First-principles data

iron palladium in I4_1/amd, #141, under biaxial strain of -0.5% in the (001) plane by MEAM (force field) -> lowest zone-center optical phonon frequency (negative if imaginary) 134.9 cm-1